SnGeBi4Se4Te4, neutral V_Se (site 1 of 4) in a sheet, 28-atom host supercell | LDA | calculated HOMO-LUMO gap 0.164 eV
cubic La4P3N in Pm-3m, no. 221 | PBE | crystallographic density Dx 5.350 g cm⁻³ | average nearest-neighbor distance ⟨dNN⟩ 2.951 Å | a-axis length 5.903 Å | average distance from N to its 6 nearest neighbors 2.951 Å | average distance from P to its 6 nearest neighbors 2.951 Å
rhombohedral PdIr(10-11) slab in R-3m, no. 166, film thickness 7.1 Å | PBEsol | work function φ 5.2 eV
MgZnO2 in Cm | mBJ | calculated max. energy gap near EF 3.555 eV | calculated HOMO-LUMO gap 3.555 eV [experimental value: Mg0.5Zn0.5O (alloy): band gap = 4.5 eV (film, metastable solid solution)]
monoclinic TiVO4 in Cm, no. 8 | PBE | max. atomic spin moment ms 1.103 μ_B
As2Se3 in R-3m, sheet, 1 layer | PBE+D3(BJ) | cleavage energy Ecl 0.4 J/m²
trigonal zirconium ditelluride (ZrTe2) in P-3m1, no. 164, sheet, 1-layer slab | LDA | D(E) averaged from about 0.2 eV below to about 0.2 eV above EF 0.338 states/eV per atom
InGaSe2 in P-3m1, sheet, 3 layers | MACE-MPA-0+D3(BJ) (machine-learned potential) | cleavage energy Ecl 0.3 J/m²
hexagonal Rh3CuPd2 in P-62m, no. 189 | revPBE | D(E) averaged from about 0.4 eV below to about 0.4 eV above EF 1.664 states/eV per atom | near-EF spin polarization -8.82 % | max. atomic spin moment ms 0.412 μ_B
ScTaO4 in I-4m2 | PBE (remark: doubtful) | electron band mass 0.50 m0
orthorhombic ordered Ge0.375Si0.625 in Amm2, no. 38, neutral V_Si (next to 4 Si), +4.5% biaxial (001) strain, 32-atom supercell, Ge-rich conditions | PET-OMat-S (machine-learned potential) | formation energy E_f 3.6 eV
cubic potassium hexabromoplatinate(111) slab, film thickness 12.2 Å | HSE06@PBE | EA 4.7 eV
monoclinic BiSbS3 in P2_1/m, no. 11, sheet, 1-layer slab | r2SCAN (remark: doubtful: it includes the strain energy of another functional's geometry) | ΔEf -0.3 eV per atom
orthorhombic CaMg3H8 in Immm, no. 71 | r2SCAN+D3(BJ) | calculated max. energy gap near EF 3.271 eV | calculated HOMO-LUMO gap 3.271 eV
trigonal SrGeTeS6 in P312, no. 149 | HSEsol | calculated bandgap 0.7 eV
trigonal WMoSe3Te in P3m1, no. 156, Fe_W, 1 of 4 replaced | rev-vdW-DF2 | a-axis length 3.364 Å | length of lattice vector c 13.22 Å | doped-site bond distance d_avg, averaged over the 6 nearest neighbours 2.556 Å | per-atom volume change ΔV/V0 -0.353 %